r²SCAN on r²SCAN+rVV10 geometries predicts that a surface Ta atom (bonded to 10 Ta, and to Si of the adsorbate; 0.1 Å above the adsorbate-free surface's top heavy atom) beside reacted SiCl4 (split into ClSi (on Ta) and 3 × Cl (on Ta)) on bare (110)-oriented tantalum surface (coverage 0.81 per nm²) (remark: other products may be lower) has a Bader atomic charge q(Ta) in the electronic ground state of 0.13 e and a net Bader charge of the core-ionized tantalum atom, core-hole charge included of -0.61 e. r²SCAN on r²SCAN+rVV10 geometries gives a Ta atom (bonded to 5 N, and to O of the surface) of intact adsorbed Ta(NMe2)5 on bare monoclinic-phase HfO2 (-111) substrate (coverage 0.76 per nm²) (remark: partly dissociated, with a bond stretched by over 18%) a Bader atomic charge q(Ta) in the electronic ground state of 2.66 e, a net Bader charge of the core-ionized tantalum atom, core-hole charge included of 2.38 e and a Bader electrons gained by the adsorbate upon core-hole creation (overestimates the charge transfer) of 0.28. r2SCAN meta-GGA gives an added Ta atom in cubic TiN (Fm-3m) (having taken the site of one Ti, which it pushed off) a Bader charge on Ta of 2.06 e, a Ta magnetic moment of 0 μB, a relaxation volume of 23.5 Å^3 and a nearest Ta–N separation of 2.15 Å. r²SCAN on r²SCAN+rVV10 geometries predicts that a surface Ta atom (bonded to 5 N, and to Cl of the adsorbate; 0.7 Å below the adsorbate-free surface's top heavy atom; one of 2 alike) beside intact adsorbed TiCl4 on bare cubic TaN(100), distorted (coverage 0.65 per nm²) (remark: the thin slab distorts; the surface is metastable, as it has a lower form) has a Bader atomic charge q(Ta) in the electronic ground state of 1.95 e and a net Bader charge of the core-ionized tantalum atom, core-hole charge included of 1.46 e.